Formula, Space group, System, Theory, Remark, Result
NbSiAs, P4/nmm, r2SCAN structure, LAK, -, "product of bulk resistivity and electron mean free path for current along a, with constant mean free path 42.7 ×10⁻¹⁶ Ω m²; product of bulk resistivity and electron mean free path for current along c, with constant mean free path 50.3 ×10⁻¹⁶ Ω m²; resistivity scaling figure of merit ρλ (constant-λ approximation, from orientation-averaged σ) 45.0 ×10⁻¹⁶ Ω m²"
Al6Re intermetallic, "Cmcm, #63", "crystal structure from r2SCAN, cell edges b, a, c in order of increasing length", LAK, -, "product of bulk resistivity and electron mean free path for current along a, with constant mean free path 50.4 ×10⁻¹⁶ Ω m²; ρ₀λ product along b (constant mean free path approximation) 26.5 ×10⁻¹⁶ Ω m²; product of bulk resistivity and electron mean free path for current along c, with constant mean free path 21.7 ×10⁻¹⁶ Ω m²; resistivity scaling figure of merit ρλ (constant-λ approximation, from orientation-averaged σ) 28.9 ×10⁻¹⁶ Ω m²"
LiIr intermetallic, "P-6m2, #187", -, HSE, not checked against measurements, "product of bulk resistivity and electron mean free path for current along a, with constant mean free path 5.43 ×10⁻¹⁶ Ω m²; product of bulk resistivity and electron mean free path for current along c, with constant mean free path 1220 ×10⁻¹⁶ Ω m²; (ρ₀λ)_avg, average over transport directions, constant mean free path 8.13 ×10⁻¹⁶ Ω m²"
pyrite CuS2, -, geometry optimized at the r²SCAN level, GGA-PBEsol, -, ρ₀λ figure of merit in the constant-mean-free-path approximation 12.9 ×10⁻¹⁶ Ω m²
potassium mercury arsenide KHgAs, "P6_3/mmc, #194", geometry optimized at the r²SCAN level, LAK, "without dispersion, so weakly bound layers or chains may lie too far apart; its Fermi surface is small, so slight doping could change this greatly; it has a gap, or nearly one, in some functional, so may be no metal", "product of bulk resistivity and electron mean free path for current along a, with constant mean free path 320 ×10⁻¹⁶ Ω m²; product of bulk resistivity and electron mean free path for current along c, with constant mean free path 5590 ×10⁻¹⁶ Ω m²; resistivity scaling figure of merit ρλ (constant-λ approximation, from orientation-averaged σ) 467 ×10⁻¹⁶ Ω m²"
HfIr3B4, P63/m, r2SCAN structure, LAK, -, "product of bulk resistivity and electron mean free path for current along a, with constant mean free path 30.2 ×10⁻¹⁶ Ω m²; product of bulk resistivity and electron mean free path for current along c, with constant mean free path 12.4 ×10⁻¹⁶ Ω m²; resistivity scaling figure of merit ρλ (constant-λ approximation, from orientation-averaged σ) 20.5 ×10⁻¹⁶ Ω m²"
Hf2Ag intermetallic, "I4/mmm, #139", geometry optimized at the r²SCAN level, r2SCAN + spin-orbit coupling, -, "product of bulk resistivity and electron mean free path for current along a, with constant mean free path 19.6 ×10⁻¹⁶ Ω m²; product of bulk resistivity and electron mean free path for current along c, with constant mean free path 26.4 ×10⁻¹⁶ Ω m²; resistivity scaling figure of merit ρλ (constant-λ approximation, from orientation-averaged σ) 21.4 ×10⁻¹⁶ Ω m²"
WRh3 intermetallic, "P6_3/mmc, #194", geometry optimized at the r²SCAN level, GGA-PBEsol, -, "product of bulk resistivity and electron mean free path for current along a, with constant mean free path 11.4 ×10⁻¹⁶ Ω m²; product of bulk resistivity and electron mean free path for current along c, with constant mean free path 8.27 ×10⁻¹⁶ Ω m²; resistivity scaling figure of merit ρλ (constant-λ approximation, from orientation-averaged σ) 10.1 ×10⁻¹⁶ Ω m²"
Chevrel-phase Mo3Se4, -, geometry optimized at the r²SCAN level, GGA-PBEsol, -, "product of bulk resistivity and electron mean free path for current along a, with constant mean free path 55.9 ×10⁻¹⁶ Ω m²; product of bulk resistivity and electron mean free path for current along c, with constant mean free path 82.3 ×10⁻¹⁶ Ω m²; resistivity scaling figure of merit ρλ (constant-λ approximation, from orientation-averaged σ) 62.6 ×10⁻¹⁶ Ω m²"
Zr2Ni2Sn, P4/mbm, r2SCAN structure, r2SCAN + spin-orbit coupling, -, "product of bulk resistivity and electron mean free path for current along a, with constant mean free path 36.6 ×10⁻¹⁶ Ω m²; product of bulk resistivity and electron mean free path for current along c, with constant mean free path 8.03 ×10⁻¹⁶ Ω m²; resistivity scaling figure of merit ρλ (constant-λ approximation, from orientation-averaged σ) 16.7 ×10⁻¹⁶ Ω m²"
MoBe12, I4/mmm, r2SCAN structure, r²SCAN, -, "product of bulk resistivity and electron mean free path for current along a, with constant mean free path 26.1 ×10⁻¹⁶ Ω m²; product of bulk resistivity and electron mean free path for current along c, with constant mean free path 15.6 ×10⁻¹⁶ Ω m²; resistivity scaling figure of merit ρλ (constant-λ approximation, from orientation-averaged σ) 21.3 ×10⁻¹⁶ Ω m²"
Sr5Al9, R-3m, r2SCAN structure, r²SCAN, -, "product of bulk resistivity and electron mean free path for current along a, with constant mean free path 18.9 ×10⁻¹⁶ Ω m²; product of bulk resistivity and electron mean free path for current along c, with constant mean free path 87.5 ×10⁻¹⁶ Ω m²; resistivity scaling figure of merit ρλ (constant-λ approximation, from orientation-averaged σ) 25.6 ×10⁻¹⁶ Ω m²"
CsCl-type RhMg, -, geometry optimized at the r²SCAN level, r²SCAN, -, ρ₀λ figure of merit in the constant-mean-free-path approximation 7.73 ×10⁻¹⁶ Ω m²
lutetium osmium boride LuOsB2, "Pnma, #62", "crystal structure from r2SCAN, cell edges b, a, c in order of increasing length", LAK, -, "product of bulk resistivity and electron mean free path for current along a, with constant mean free path 30.2 ×10⁻¹⁶ Ω m²; ρ₀λ product along b (constant mean free path approximation) 34.9 ×10⁻¹⁶ Ω m²; product of bulk resistivity and electron mean free path for current along c, with constant mean free path 35.3 ×10⁻¹⁶ Ω m²; resistivity scaling figure of merit ρλ (constant-λ approximation, from orientation-averaged σ) 33.3 ×10⁻¹⁶ Ω m²"
niobium sulfide NbS, "P-6m2, #187", -, HSE, not checked against measurements, "product of bulk resistivity and electron mean free path for current along a, with constant mean free path 9.40 ×10⁻¹⁶ Ω m²; product of bulk resistivity and electron mean free path for current along c, with constant mean free path 6.37 ×10⁻¹⁶ Ω m²; (ρ₀λ)_avg, average over transport directions, constant mean free path 8.11 ×10⁻¹⁶ Ω m²"
yttrium rhodium boride YRhB4, "Pbam, #55", "structure optimized with r2SCAN, axes chosen so that b > a > c", r²SCAN, -, "product of bulk resistivity and electron mean free path for current along a, with constant mean free path 23.7 ×10⁻¹⁶ Ω m²; ρ₀λ product along b (constant mean free path approximation) 20.4 ×10⁻¹⁶ Ω m²; product of bulk resistivity and electron mean free path for current along c, with constant mean free path 36.9 ×10⁻¹⁶ Ω m²; resistivity scaling figure of merit ρλ (constant-λ approximation, from orientation-averaged σ) 25.3 ×10⁻¹⁶ Ω m²"